Simulation summary

Within RPBE, Cu_5 on Ru(0001)-(2×2)-O (0.25 ML, hcp sites) (lowest-energy isomer identified, without surface reaction) (remark: the same calculation in r2SCAN+rVV10 missed its lab check; rests on an intact structure that is metastable against reacting with the surface) is found to have an energy gain per atom on clustering of isolated adatoms (positive if clustering is favourable) of 0.21 eV, an energy to remove one atom from the cluster as an isolated adatom of 0.29 eV, an energy per metal atom referenced to the bulk phase of the metal of 0.51 eV, a mean adsorption energy per atom relative to free atoms (positive = exothermic) of 2.52 eV and a fragmentation energy, N → 3 + 2 atoms, both fragments adsorbed of 0.47 eV.

Within DFT (r2SCAN), a Ga atom (bonded to 4 O; 3.77 Å from the defect) at an O vacancy holding one H (charge -1; as H on metal; the missing O was bonded to 2 Ga and 1 Zn; nearest metals Ga at 1.4 Å, Ga at 1.4 Å, Zn at 1.9 Å, Ga at 3.8 Å and In at 3.8 Å) in amorphous InGaZnO4 with a low mass density of 5.24 g cm⁻³ (remark: such values missed their lab check; a learned potential made the glass; metals trap two of the electrons, and in HSE06 such forms are almost never as stable as charge +1) is found to have a quadrupole interaction constant C_Q of the ⁷¹Ga nucleus of -15.3 MHz and a quadrupolar asymmetry of 0.40.

a free pair of neutral cobalt and xenon atoms (lowest-energy electronic solution found, vs. two non-interacting atoms) was studied in scalar-relativistic PBE0 (remark: not checked against measurements), where its potential energy of interaction with the atoms 1.3 Å apart equals 43.19 eV, its potential energy of interaction with the atoms 1.4 Å apart equals 28.21 eV, its potential energy of interaction with the atoms 1.5 Å apart equals 18.49 eV, its potential energy of interaction with the atoms 1.6 Å apart equals 12.14 eV, its potential energy of interaction with the atoms 1.8 Å apart equals 5.350 eV and its potential energy of interaction with the atoms 2 Å apart equals 2.541 eV.

Within PBEsol at r²SCAN's lattice, Ti on Hf's site next to interstitial N in monoclinic HfO2 (space group P21/c) (charge -1, at a 3-fold site of O, C1 symmetry) (remark: the structure may be metastable in r2SCAN) is found to have a d(N–O) at the defect of 1.445 angstrom.

cubic Ag (space group Fm-3m) (J ∥ [110] on (001), single crystal, Fuchs-Sondheimer-type diffuse surfaces with p = 0) was studied in r²SCAN + a Boltzmann size-effect model (remark: not checked against measurements), where its electrical resistivity at T = 295 K for a square cross-section interconnect line with 5 nm width equals 13.8 μΩ·cm, its electrical resistivity at T = 295 K for a square cross-section interconnect line with 10 nm width equals 8.17 μΩ·cm and its electrical resistivity at T = 295 K for a square cross-section interconnect line with 20 nm width equals 5.17 μΩ·cm.

the gas-phase dissociation Ni(CO)2(NMe3)⁻ → Ni(CO)2⁻ + NMe3 was studied in ωB97M-V//ωB97X-D3(BJ) (remark: not checked against measurements; the double hybrid and the other functionals disagree; more diffuse functions might bind the anion more; the ion is at best metastable; a dipole-bound anion wouldn't show in this basis), where its 0 K dissociation energy equals 0.34 eV.

rutile-phase TiO2 containing 1 Mg in place of Ti and 1 vacant O site per 8 formula units (lowest-energy configuration sampled, (110) thin film at +2% biaxial epitaxial strain, space group P1, axes referred to ideal rutile with a ≤ b, monodomain at 0 K and constant strain) was studied in r²SCAN+rVV10 with PBEsol's Born charges and ε∞ (remark: this method missed its lab check; for one orientation of the dopants; the cell is polar, so this may be a frozen ferroelectric's response; r2SCAN+rVV10 missed a lab check of how strain shifts anatase's soft mode; undoped rutile TiO2 comes out much too soft), where its induced polarization along the film normal at E = 1 MV/cm (softer bias polarity) equals 4.34 μC/cm² and its dielectric energy storage density under 1 MV/cm perpendicular to the film for the softer field sign equals 2.17 J/cm³.

Within DFT (r2SCAN), tetragonal LaAl4 (space group I4/mmm) (r2SCAN-optimized geometry) is found to have a vF (Fermi-surface average) of 6.92 ×10⁵ m/s.